Computed values

hexagonal InGaO3; r2SCAN; calculated band gap: 2.19 eV; vs expt.: InGaO3 (β-Ga2O3 type, C2/m): band gap 3.3 eV (approximate)
ScInO3 in Ibca; r2SCAN; shear modulus: 70 GPa; Young's modulus: 187 GPa
aluminum nitride (AlN) in R-3; r2SCAN; net magnetic moment: 0.00 μB/atom
Cr3Sn4Sb3O20 in Cmm2; r2SCAN; density: 6.44 g/cm³; energy above competing phases: 6 meV/atom; cohesive energy: 4.85 eV/atom